Calculated properties

Calculations on Ga on Al's site in Al7BN8 (Cm) (an ordered alloy, on the 4b site with 4 N neighbours at a mean 1.90 Å) with DD-RSH-CAM (remark: this charge state isn't settled) yield a distance from the Ga atom to its nearest neighbour, N (charge -2) of 1.90 Å, a displacement of the Ga atom from the lattice site (charge -2) of 0.02 Å, a distance from the Ga atom to its nearest neighbour, N (charge -4) of 2.00 Å and a displacement of the Ga atom from the lattice site (charge -4) of 0.25 Å.